When an initially clean SrO-ended tetragonal SrTiO3(001) slab in which 7.4 O nm⁻² have each been replaced by 2 Cl (periodic surface cell, 1.21 nm² in area) is calculated with r²SCAN+rVV10 (remark: a rebuilt layer, which a real surface needn't reach), the highest occupied level of the slab's upper half (relative to vacuum) is -7.68 eV and the lowest unoccupied level of the slab's upper half (relative to vacuum) is -5.30 eV.

When O adsorbed at 0.8 per nm² on H-terminated Ge(111) (one H on each top Ge) (periodic surface cell, 1.25 nm² in area) is calculated with r²SCAN+rVV10 (remark: this method missed its lab check on level shifts), the highest occupied level of the slab's upper half (relative to vacuum) is -4.59 eV and the lowest unoccupied level of the slab's upper half (relative to vacuum) is -3.80 eV.